| formula | space group | case | functional | computed bandgap [eV] | experiment |
|---|---|---|---|---|---|
| Ta2BaSe2S4 | Cm, no. 8 | under 2 GPa | GW (G₀W₀@PBEsol) | 1.8 | - |
| Fe4Mn3 | I4/mmm, no. 139 | - | GAM | 0.0 | - |
| Hg2ZnAu2Y2 | P1, no. 1 | - | PBEsol | 0.0 | - |
| Ag4Au | I4/mmm, no. 139 | - | HSE06 | 0.0 | - |
| Rh2UGe2 | I4/mmm, no. 139 | uniaxial strain ε = +2.4% along [100] | HSE12s | 0.0 | unstrained Rh2UGe2 (phase not stated): band gap = 0 eV (a metal, no gap) |
| Pb3Sn3STe5 | Cm, no. 8 | (001) in-plane biaxial strain of -2.4%, no out-of-plane cell relaxation | N12 | 0.3 | - |
| RbKSc2P2O | I4mm | - | HSE06 | 0.7 | - |
| Ga3N2P | R32, no. 155 | - | TASK | 2.9 | - |